Task: estimate the r2SCAN+U+rVV10 with the gap of HSE06, with independent particles result for IrP2 (P21/c).
Answer: film extinction coefficient at 193 nm 2.75 and film refractive index at 193 nm 2.40

Task: estimate the r2SCAN with the gap of HSE06, with independent particles result for Sr2MgIrO6 (I4/m).
Answer: film extinction coefficient at 193 nm 0.20 and film refractive index at 193 nm 2.13

Q: What does r2SCAN, with independent particles give for YPd2Ga (Pnma)?
A: The film extinction coefficient at 193 nm is 1.63 and the film refractive index at 193 nm is 1.37.

Task: estimate the r2SCAN, with independent particles result for ScCu2Si2 (I4/mmm).
Answer: film extinction coefficient at 193 nm 2.43 and film refractive index at 193 nm 1.53

Task: estimate the r2SCAN with the gap of HSE06, with independent particles result for ZnBeSi2N4 (I-4).
Answer: film extinction coefficient at 193 nm 0.25 and film refractive index at 193 nm 2.66

Q: What does r2SCAN, with independent particles give for MgIrIn5 (P4/mmm)?
A: The film extinction coefficient at 193 nm is 1.85 and the film refractive index at 193 nm is 0.67.

Task: estimate the r2SCAN with the gap of HSE06, with independent particles result for Ca2AgO3 (C2/m).
Answer: film extinction coefficient at 193 nm 0.38 and film refractive index at 193 nm 1.93

Task: estimate the r2SCAN, with independent particles result for pyrochlore iridate Y2Ir2O7.
Answer: film extinction coefficient at 193 nm 1.04, film refractive index at 193 nm 2.42 and thickness for OD 3 at 193 nm 99 nm

Q: What does r2SCAN, with independent particles give for Hf3Si2 (P4/mbm)?
A: The film extinction coefficient at 193 nm is 2.24, the film refractive index at 193 nm is 2.13 and the thickness for OD 3 at 193 nm is 47 nm.

Task: estimate the r2SCAN, with independent particles result for Ca2FeAlPO3 (P4/nmm).
Answer: film extinction coefficient at 193 nm 0.80, film refractive index at 193 nm 2.05 and thickness for OD 3 at 193 nm 131 nm

Q: What does r2SCAN with the gap of HSE06, with independent particles give for Sr3Zr2O7 (Cmcm)?
A: The film extinction coefficient at 193 nm is 0.52 and the film refractive index at 193 nm is 2.66.

Q: What does r2SCAN+rVV10, with independent particles give for Sb3Te2 (R-3m)?
A: The film extinction coefficient at 193 nm is 1.57 and the film refractive index at 193 nm is 1.30.

Q: What does r2SCAN, with independent particles give for PrCu2Sn2 (P4/nmm)?
A: The film extinction coefficient at 193 nm is 2.31 and the film refractive index at 193 nm is 1.13.

Task: estimate the r2SCAN with the gap of HSE06, with independent particles result for CuAlTe2 (I-42d).
Answer: film extinction coefficient at 193 nm 2.60 and film refractive index at 193 nm 2.12

Task: estimate the r2SCAN, with independent particles result for Hf4ZrN6 (C2/m).
Answer: film extinction coefficient at 193 nm 1.28, film refractive index at 193 nm 2.66 and thickness for OD 3 at 193 nm 80 nm

Q: What does r2SCAN, with independent particles give for UIr3 (Pm-3m)?
A: The film extinction coefficient at 193 nm is 3.37 and the film refractive index at 193 nm is 1.53.

Q: What does r2SCAN with the gap of HSE06, with independent particles give for NiGeO3 (R-3)?
A: The film extinction coefficient at 193 nm is 0.23 and the film refractive index at 193 nm is 2.29.

Q: What does r2SCAN+rVV10, with independent particles give for InAs2Te4 (R-3m)?
A: The film extinction coefficient at 193 nm is 1.46 and the film refractive index at 193 nm is 1.20.

Task: estimate the r2SCAN, with independent particles result for ordered Sn0.25Ge0.75 (P-4m2).
Answer: film extinction coefficient at 193 nm 2.43, film refractive index at 193 nm 0.80 and thickness for OD 3 at 193 nm 47 nm

Task: estimate the r2SCAN with the gap of HSE06, with independent particles result for BaLaGaO4 (P212121).
Answer: film extinction coefficient at 193 nm 0.27 and film refractive index at 193 nm 2.78

Task: estimate the r2SCAN, with independent particles result for marcasite-type ruthenium dinitride.
Answer: film extinction coefficient at 193 nm 1.96, film refractive index at 193 nm 1.14 and thickness for OD 3 at 193 nm 57 nm

Task: estimate the r2SCAN, with independent particles result for Sr3CaPd (Cm).
Answer: film extinction coefficient at 193 nm 0.98, film refractive index at 193 nm 0.92 and thickness for OD 3 at 193 nm 114 nm

Task: estimate the r2SCAN, with independent particles result for Sc4Zn3Al (R-3m).
Answer: film extinction coefficient at 193 nm 2.81 and film refractive index at 193 nm 1.48

Q: What does r2SCAN, with independent particles give for Dy6TlSi2 (Immm)?
A: The film extinction coefficient at 193 nm is 2.02 and the film refractive index at 193 nm is 1.32.